{"compound": "hydroxylated monoclinic ZrO2 (-111) with a bridging OH coverage of 4.5 per nm²", "system": "ordered monolayer of the silanetriol C12H28O3Si (O-H* + R-Si(OH)3 → O-Si(OH)2R* + H2O, R = dodecyl), 2.25 molecules per nm², 1 per cell", "method": "BEEF-vdW on rev-vdW-DF2 geometries", "remark": "this kind of calculation missed its lab check; such changes were mostly too negative; the silanes aren't cross-linked; protons moved, so the layer isn't quite the equation's product; includes a rearrangement of the surface", "surface-dipole contribution to the work function change on coating (vacuum-level step, no band bending) [eV]": -0.60}
{"compound": "α-Al2O3 (surface orientation (1-102), no adsorbates)", "system": "ordered monolayer of the phosphonic acid C8H19O3P (R-PO(OH)2 → RPO3H* + H*, R = octyl, H* on a surface anion), 4.11 molecules per nm², 1 per cell", "method": "optB88-vdW on rev-vdW-DF2 geometries", "remark": "this kind of calculation missed its lab check; such changes were mostly too negative", "surface-dipole contribution to the work function change on coating (vacuum-level step, no band bending) [eV]": -1.17}
{"compound": "rutile TiO2, clean (110) surface", "system": "ordered monolayer of the carboxylic acid C9H18O2 (R-COOH → RCOO* + H*, R = octyl, H* on a surface anion), 5.23 molecules per nm², 2 per cell", "method": "rev-vdW-DF2", "remark": "this kind of calculation missed its lab check; sensitive to the slab's thickness; such changes were mostly too negative; not every molecule is bonded to the surface; protons moved, so the layer isn't quite the equation's product", "surface-dipole contribution to the work function change on coating (vacuum-level step, no band bending) [eV]": -2.00}
{"compound": "bare Ni(111)", "system": "ordered monolayer of the phosphonic acid C11H25O3P (R-PO(OH)2 → RPO3H* + ½ H2, R = undecyl), 3.21 molecules per nm², 1 per cell", "method": "BEEF-vdW on rev-vdW-DF2 geometries", "remark": "this kind of calculation missed its lab check; such changes were mostly too negative", "ΔΦ [eV]": -1.03}
{"compound": "bare tetragonal SrTiO3(001), SrO-ended", "system": "ordered monolayer of the amine C10H6F17N (R-NH2 → RNH2*, R = 1H,1H,2H,2H-perfluorodecyl), 3.3 molecules per nm², 1 per cell", "method": "optB88-vdW on rev-vdW-DF2 geometries", "remark": "this kind of calculation missed its lab check; such changes were mostly too negative", "surface-dipole contribution to the work function change on coating (vacuum-level step, no band bending) [eV]": -0.35}
{"compound": "clean Ir(111) single-crystal surface", "system": "ordered monolayer of the carboxylic acid C13H23F3O2 (R-COOH → RCOO* + ½ H2, R = 12,12,12-trifluorododecyl), 3.93 molecules per nm², 1 per cell", "method": "optB88-vdW on rev-vdW-DF2 geometries", "remark": "this kind of calculation missed its lab check; such changes were mostly too negative; noisy by about 0.05 eV", "ΔΦ [eV]": -0.75}
{"compound": "clean Al(111) single-crystal surface", "system": "ordered monolayer of the alcohol C12H26O (R-OH → RO* + ½ H2, R = dodecyl), 3.63 molecules per nm², 1 per cell", "method": "BEEF-vdW on rev-vdW-DF2 geometries", "remark": "this kind of calculation missed its lab check; such changes were mostly too negative; a thicker slab binds a little more weakly", "ΔΦ [eV]": -1.33}
{"compound": "hydroxylated rutile SnO2(110), with 4.7 terminal OH and 4.7 bridging OH per nm²", "system": "ordered monolayer of the aminosilane C14H16F17NSi (O-H* + R-SiMe2(NMe2) → O-SiMe2R* + HNMe2, R = 1H,1H,2H,2H-perfluorodecyl), 2.33 molecules per nm², 1 per cell", "method": "r²SCAN+rVV10 on rev-vdW-DF2 geometries", "remark": "this kind of calculation missed its lab check; sensitive to the slab's thickness; such changes were mostly too negative", "surface-dipole contribution to the work function change on coating (vacuum-level step, no band bending) [eV]": 0.53}
{"compound": "clean Cu(100) single-crystal surface", "system": "ordered monolayer of the phosphonic acid C12H24F3O3P (R-PO(OH)2 → RPO3H* + ½ H2, R = 12,12,12-trifluorododecyl), 3.94 molecules per nm², 1 per cell", "method": "optB88-vdW on rev-vdW-DF2 geometries", "remark": "this kind of calculation missed its lab check; such changes were mostly too negative; noisy by about 0.05 eV", "ΔΦ [eV]": 0.03}
{"compound": "pristine (10-10) surface of wurtzite ZnO", "system": "ordered monolayer of the amine C6H7N (R-NH2 → RNH2*, R = phenyl), 2.98 molecules per nm², 1 per cell", "method": "optB88-vdW on rev-vdW-DF2 geometries", "remark": "this kind of calculation missed its lab check; such changes were mostly too negative", "surface-dipole contribution to the work function change on coating (vacuum-level step, no band bending) [eV]": -1.52}